| Crystal | Symmetry | Case | Functional | Remark | Result |
|---|---|---|---|---|---|
| PbZrS3 | Pnma | at 300 K | r²SCAN | - | phonon thermal conductivity 1.3 W/m·K; phonon thermal conductivity of the isotopically pure crystal 1.3 W/m·K; lattice contribution to the thermal conductivity with 100 nm grains 1.0 W/m·K; lattice thermal diffusivity 0.81 mm²/s; CV/V 1.56 MJ/(m³ K); heat-capacity-weighted anharmonic linewidth-to-frequency ratio in percent 4.7 |
| olivine-type NaTmGeO4 | - | at 600 K | r²SCAN | - | frequency at 50% cumulative lattice thermal conductivity 54 cm^-1; frequency at 90% cumulative lattice thermal conductivity 151 cm^-1 |
| CaAgP | P-62m | p-type conduction | r²SCAN + SOC | The undoped crystal's own electrons and holes change the coefficient by 10 μV/K or more up to 10¹⁸ per cm³ at 300 K, up to 10¹⁹ at 600 K and up to 10¹⁹ at 900 K, and the second set's often at heavier doping and lower temperature too. Those values hang on the gap, and on giving electrons and holes the same relaxation time. r2SCAN usually makes a gap too narrow. HSE06 gives these bands a gap of 0.18 eV | maximum power factor divided by relaxation time at room temperature 2.1 ×10¹⁰ W/(m K² s); maximum power factor divided by relaxation time at 600 K 5.2 ×10¹⁰ W/(m K² s); maximum power factor divided by relaxation time at 900 K 9.9 ×10¹⁰ W/(m K² s) |
| Heusler Fe2TiSi | - | - | r²SCAN | - | mean vibrational wavenumber of the Fe sublattice 273 cm^-1; mean vibrational wavenumber of the Ti sublattice 301 cm^-1; mean vibrational wavenumber of the Si sublattice 344 cm^-1 |